DFT results

compound; space group; case; method; remark; result; observed
orthorhombic Ta₃N₅; -; Y incorporated on the Ta sublattice, 4c Wyckoff site, 6 N neighbors, mean distance 2.08 Å; G0W0 from r2SCAN + r2SCAN relaxation energies; "a charge may not be stable; less sure for a partly filled d or f shell; not converged with the cell's size; not checked against measurements"; (+3/+4) transition level above the valence band 0.14 eV; -
InGaZnO₄; P2/m; Os incorporated on the Ga sublattice, cation-ordered cell, M = 2 μB at charge +3, M = 1 μB at charge +2; r2SCAN; this method missed its lab check; "(+2/+3) triple donor level above the valence band 0.39 eV; (+2/+3) triple donor level below the conduction band 1.41 eV"; -
4H-SiC; -; B incorporated on the Si sublattice, most stable configuration of each charge state; DD-r2SCAN; not checked against measurements; "(-1/0) acceptor level above the valence band 0.53 eV; rate of change with pressure of E_T − E_V for the (0/-1) level -13 meV/GPa; pressure coefficient of the (0/-1) transition level relative to the conduction band, as depth below the CBM 16 meV/GPa"; SiC (4H, P63mc): defect level above the valence band = 0.35 eV (for B, acceptor, B on Si site)
rock-salt MgO; -; As interstitial defect; DD-RSH-CAM; "a lower state may be missing; the host's gap may be too wide; this method missed its lab check"; "(+1/+3) transition level above the valence band 4.93 eV; (+1/+3) transition level below the conduction band 3.60 eV; (-1/+1) transition level above the valence band 5.14 eV; (-1/+1) transition level below the conduction band 3.39 eV"; -
Mo_S in free-standing monolayer 2H-MoS₂ under 4% biaxial tensile strain; -; -; r2SCAN+rVV10; such values missed their lab check; "(0/+1) donor level above the valence band -0.26 eV; (0/+1) donor level below the conduction band 1.14 eV; ε(+1/0) vs. vacuum -6.17 eV; (-1/0) acceptor level above the valence band 0.90 eV; (-1/0) acceptor level below the conduction band -0.02 eV; ε(0/-1) vs. vacuum -5.00 eV"; -
zinc-blende ZnTe; -; W interstitial defect; DD-RSH-CAM; "a lower state may be missing; spin-orbit coupling matters here, and is left out; less sure for a partly filled d or f shell; this method missed its lab check"; "(+2/+3) triple donor level above the valence band 0.48 eV; (+2/+3) triple donor level below the conduction band 2.32 eV; (+1/+2) double donor level above the valence band 1.08 eV; (+1/+2) double donor level below the conduction band 1.72 eV; (0/+1) donor level above the valence band 1.69 eV; (0/+1) donor level below the conduction band 1.11 eV"; -
CuAu-I Ga₀.₅Al₀.₅As; -; Bi incorporated on the Al sublattice, ordered alloy; G0W0 from r2SCAN + r2SCAN relaxation energies; "spin-orbit coupling matters here, and is left out; not converged with the cell's size; not checked against measurements"; "(+1/+2) double donor level above the valence band 0.49 eV; (0/+1) donor level above the valence band 1.04 eV"; -
zinc-blende CdS; -; Sb incorporated on the Cd sublattice; HSE06 + a hydrogenic model with r2SCAN's band mass; -; "(0/+1) donor level above the valence band 2.08 eV; (0/+1) donor level below the conduction band 0.03 eV"; -
orthorhombic GeSe; -; Ru incorporated on the Ge sublattice; G0W0 from r2SCAN + r2SCAN+rVV10 relaxation energies; "less sure for a partly filled d or f shell; a charge may not be stable; not converged with the cell's size; not checked against measurements"; "(-1/0) acceptor level above the valence band 1.08 eV; (-2/-1) double acceptor level above the valence band 1.14 eV"; -
F adatom at the S surface of suspended single-layer Janus 2H-MoSSe; -; -; r2SCAN+rVV10+SOC; such values missed their lab check; "(0/+1) donor level above the valence band 0.66 eV; (0/+1) donor level below the conduction band 0.94 eV; ε(+1/0) vs. vacuum -5.16 eV; (-1/0) acceptor level above the valence band 1.21 eV; (-1/0) acceptor level below the conduction band 0.38 eV; ε(0/-1) vs. vacuum -4.60 eV"; -
wurtzite AlN; P6₃mc; Zn incorporated on the Al sublattice; DD-RSH-CAM; "a lower state may be missing; this method missed its lab check"; "(0/+1) donor level above the valence band 0.65 eV; (0/+1) donor level below the conduction band 5.75 eV; (-1/0) acceptor level above the valence band 1.51 eV; (-1/0) acceptor level below the conduction band 4.89 eV"; AlN (wurtzite, P63mc): defect level above the valence band = 0.74 eV (film, for Zn, acceptor, photoluminescence)
free-standing single layer of 1T-SnSe₂ with one adsorbed tin atom; -; -; dielectric-dependent range-separated hybrid r2SCAN; "depends on the cell's size; such values missed their lab check"; "(+1/+2) double donor level above the valence band 0.98 eV; (+1/+2) double donor level below the conduction band 1.38 eV; ε(+2/+1) vs. vacuum -6.07 eV; (0/+1) donor level above the valence band 1.47 eV; (0/+1) donor level below the conduction band 0.89 eV; ε(+1/0) vs. vacuum -5.57 eV"; -
beta-Si₃N₄; -; pair made of a H interstitial defect and P incorporated on the Si sublattice, total spin moment of 0 μB in the +2 charge state and 1 μB in the +1 charge state, with a metastable structure in the +2 charge state; DD-r2SCAN; "it has rearranged away from the named sites; one charge is never the lowest (negative U); the pair isn't bound at some charges"; "(+1/+2) double donor level above the valence band 3.64 eV; (+1/+2) double donor level below the conduction band 3.31 eV"; -
zinc-blende GeSi; F-43m; interstitial Ru; HSE06; "a lower state may be missing; less sure for a partly filled d or f shell; a charge may not be stable; this method missed its lab check"; "(0/+1) donor level above the valence band 0.01 eV; (0/+1) donor level below the conduction band 1.08 eV"; -
2H-WS2; P63/mmc; Ga on W's site; HSE06; "a lower state may be missing; not checked against measurements"; "(-1/0) acceptor level above the valence band 0.45 eV; (-1/0) acceptor level below the conduction band 1.14 eV; (-2/-1) double acceptor level above the valence band 0.95 eV; (-2/-1) double acceptor level below the conduction band 0.64 eV"; -
diamond cubic Si; Fd-3m; N on a lattice site; DD-RSH-CAM; this method missed its lab check; "(0/+1) donor level above the valence band 0.31 eV; (0/+1) donor level below the conduction band 0.78 eV; (-1/0) acceptor level above the valence band 0.82 eV; (-1/0) acceptor level below the conduction band 0.26 eV"; Si (Fd-3m): defect level below the conduction band = 0.19 eV (for N, donor), defect level below the conduction band = 0.19 eV (for N, donor, off-center substitutional)
ZB GaAs; -; Ba incorporated on the Ga sublattice; r2SCAN with HSE06 band edges; "spin-orbit coupling matters here, and is left out; this method missed its lab check"; "(-1/0) acceptor level above the valence band 0.64 eV; (-1/0) acceptor level below the conduction band 0.71 eV"; -
substitutional O₂ on the S site in freestanding single-layer 1T-HfS₂; -; -; dielectric-dependent range-separated hybrid r2SCAN; "the defect holds the carrier little better than the perfect sheet does; the same atoms are lower as another defect; one charge is never the lowest in HSE06 (negative U); such values missed their lab check"; "(0/+1) donor level above the valence band 0.18 eV; (0/+1) donor level below the conduction band 2.88 eV; ε(+1/0) vs. vacuum -7.32 eV"; -
cassiterite (SnO₂); -; Cl incorporated on the O sublattice; r2SCAN with HSE06 band edges + a hydrogenic model with r2SCAN's band mass; "the host's gap may be too narrow; this method missed its lab check"; "(0/+1) donor level above the valence band 2.83 eV; (0/+1) donor level below the conduction band 0.02 eV"; SnO2 (rutile, P42/mnm): defect level below the conduction band = 0.12 eV (for Cl, donor)
ZrO₂; P4₂/nmc; Rh incorporated on the Zr sublattice; r2SCAN with HSE06 band edges; "less sure for a partly filled d or f shell; a charge may not be stable; the host's gap may be too narrow"; "(+2/+3) triple donor level above the valence band 1.38 eV; (+2/+3) triple donor level below the conduction band 4.33 eV; (+1/+2) double donor level above the valence band 1.42 eV; (+1/+2) double donor level below the conduction band 4.29 eV"; -
2V_Se (adjacent, same sublayer) in free-standing monolayer 1T-HfSe₂; -; -; HSE06; "a shallow level, mostly set by the cell's size; depends on the cell's size; an unsure charge correction; such values missed their lab check"; "(+1/+2) double donor level above the valence band 0.85 eV; (+1/+2) double donor level below the conduction band 0.51 eV; ε(+2/+1) vs. vacuum -5.29 eV"; -
monoclinic HfO₂; P2₁/c; Rh interstitial defect, μ_tot(q = +2) = 1 μB, μ_tot(q = +1) = 0 μB; HSE06; -; "(+1/+2) double donor level above the valence band 2.21 eV; (+1/+2) double donor level below the conduction band 3.51 eV"; -
cubic InAs; F-43m; B interstitial defect; DD-RSH-CAM + a hydrogenic model with r2SCAN's band mass; "a lower state may be missing; spin-orbit coupling matters here, and is left out; this method missed its lab check"; "(0/+1) donor level above the valence band 0.53 eV; (0/+1) donor level below the conduction band 0.00 eV"; -
wurtzite ZnO; -; pair made of a H interstitial defect and N incorporated on the O sublattice, most stable configuration of each charge state; HSEsol; not checked against measurements; "(0/+1) donor level above the valence band 0.18 eV; rate of change with pressure of E_T − E_V for the (+1/0) level -33 meV/GPa; pressure coefficient of the (+1/0) transition level relative to the conduction band, as depth below the CBM 47 meV/GPa"; -
rutile GeO2; P42/mnm; Co on Ge's site, in its lowest form at each charge; HSE06; not checked against measurements; "(-1/0) acceptor level above the valence band 1.15 eV; rate of change with pressure of E_T − E_V for the (0/-1) level 13 meV/GPa; pressure coefficient of the (0/-1) transition level relative to the conduction band, as depth below the CBM 40 meV/GPa"; -
sinoite (Si₂ON₂); -; Cl incorporated on the N sublattice; DD-RSH-CAM; "a charge may not be stable; the host's gap may be too wide"; "(-1/0) acceptor level above the valence band 5.38 eV; (-1/0) acceptor level below the conduction band 2.73 eV; (-2/-1) double acceptor level above the valence band 5.61 eV; (-2/-1) double acceptor level below the conduction band 2.50 eV"; -
sellaite (MgF₂); -; O interstitial defect; DD-RSH-CAM; "a lower state may be missing; the guest may have taken a host atom's site; the host's gap may be too wide; this method missed its lab check"; "(-2/-1) double acceptor level above the valence band 9.54 eV; (-2/-1) double acceptor level below the conduction band 4.67 eV"; -
alpha-Ga2O3; R-3c; H on O's site; HSE06 + a hydrogenic model with r2SCAN's band mass; "the host's gap may be too narrow; this method missed its lab check"; "(0/+1) donor level above the valence band 4.62 eV; (0/+1) donor level below the conduction band 0.02 eV"; Ga2O3 (β, C2/m): defect level below the conduction band = 0.02 eV (for H, donor)
diamond-cubic Ge; Fd-3m; Ti on Ge's site, net spin 0 μB at charge 0 and 1 μB at charge -1; DD-r2SCAN; -; "(-1/0) acceptor level above the valence band 0.43 eV; (-1/0) acceptor level below the conduction band 0.28 eV"; Ge (Fd-3m): defect level above the valence band = 0.028 eV (for Ti, single acceptor 0/-, substitutional, corrected for Poole-Frenkel effect, DLTS), defect level above the valence band = 0.028 eV (for Ti, single acceptor, 0/-, substitutional, corrected for Poole-Frenkel effect, DLTS)
cristobalite-like GeSe₂; I-42d; As incorporated on the Se sublattice; HSE06; "the host's gap may be too narrow; not checked against measurements"; "(0/+1) donor level above the valence band 0.45 eV; (0/+1) donor level below the conduction band 2.02 eV; (-1/0) acceptor level above the valence band 1.37 eV; (-1/0) acceptor level below the conduction band 1.11 eV"; -
bixbyite In₂O₃; Ia-3; Cr incorporated on the In sublattice, most stable configuration of each charge state; DD-r2SCAN; not checked against measurements; "(+1/+2) double donor level above the valence band 0.70 eV; rate of change with pressure of E_T − E_V for the (+2/+1) level -19 meV/GPa; pressure coefficient of the (+2/+1) transition level relative to the conduction band, as depth below the CBM 54 meV/GPa"; -
Pd substitutional at the Se site of freestanding single-layer 2H-WSe₂; -; -; HSE06; "a charge is only barely stable; such values missed their lab check"; "(-1/0) acceptor level above the valence band 1.99 eV; (-1/0) acceptor level below the conduction band 0.09 eV; ε(0/-1) vs. vacuum -3.49 eV"; -